First-principles data

BaCoNiP2 (I-4m2) by MACE-MPA-0 (machine-learned potential) → E$_{form}$ -0.80 eV atom⁻¹